Computed values

pyrite-type PdN₂ in Pa3̄, No. 205, Ir substitutional on Pd, sublattice concentration 1/16 by PBEsol+DMFT → largest lasting moment of a d shell in the paramagnet 0.034 μB, largest instantaneous moment of a d shell 0.980 μB
YFeGe₂ (112̄0) surface in R3̄m, No. 166, 8.0 Å thick film by PBEsol+DMFT (remark: not the ground state) → largest lasting moment of a d shell in the paramagnet 1.943 μB, largest instantaneous moment of a d shell 2.365 μB, mass enhancement of the quasiparticles 3.261